Computed values

DFT-PBEsol run on InNiRhMg (F4̄3m), neutral vacancy on the Mg sublattice (V(Mg)), 32-atom cell finished: density of states within about 0.4 eV of the Fermi level = 0.436 states/eV per atom
DFT-PBEsol run on Ir₉HfSc₂ (P4/mmm), Pt-on-Ir substitution (Pt(Ir)) (site 1 of 4), 1 in 18 finished: density of states within about 0.4 eV of the Fermi level = 0.869 states/eV per atom
DFT-r2SCAN run on Hf2Nb2VC5 (R-3m), neutral Hf vacancy, 40-atom cell finished: density of states within about 0.4 eV of the Fermi level = 0.299 states/eV per atom
DFT-HSE06 run on GaPt₄Ca₂Si₃ (C222), As-on-Si substitution (As(Si)) (5-fold site), 1 in 9 finished: density of states within about 0.4 eV of the Fermi level = 0.312 states/eV per atom